| Formula | System | Method | Remark | Zinc 2p core-level binding energy minus its mean value in the film without defects [eV] |
|---|---|---|---|---|
| amorphous GaZnO_x (Ga/Zn = 1/1) | Zn atom (with a share of the trapped electrons; neighbours O at 1.98, 2.00 and 2.00 Å; nearest metal Ga at 2.33 Å; 4.2 Å from the defect) at interstitial H (charge -1; as a hydroxyl; nearest metals Zn at 2.3 Å, Ga at 2.3 Å, Ga at 2.5 Å, Ga at 3.2 Å and Zn at 3.3 Å) | LAK ΔSCF on r2SCAN geometries | not checked against measurements; a learned potential made the glass; it may ionize in a larger cell; metals trap two of the electrons, and in HSE06 such forms are almost never as stable as charge +1; includes a lasting rearrangement of the glass; without the cell's charged background, about 0.2 eV higher per unit of positive charge | -0.64 |
| amorphous In-Zn oxide (In:Zn = 1:3) | Zn atom (neighbours O at 1.93, 1.96, 2.16 and 2.30 Å; H at 1.63 Å; nearest metal Zn at 2.55 Å; 1.63 Å from the defect) at interstitial H (charge -1; as H on metal; nearest metals Zn at 1.6 Å, Zn at 1.8 Å, Zn at 1.8 Å, Zn at 2.5 Å and Zn at 3.3 Å) | HSE06 ΔSCF on r2SCAN geometries | not checked against measurements; a learned potential made the glass; usually not the lowest form at this charge; without the cell's charged background, about 0.2 eV higher per unit of positive charge | 0.01 |